Calculated properties

Crystal & Symmetry & Functional & Calculated bandgap [eV] \\
\hline
Cr2 S1 Se2 & Pna21, no. 33 & DFT-HSE06 & 0.87 \\
MnCo2As2 & R3m & r²SCAN+rVV10 & 0.00 \\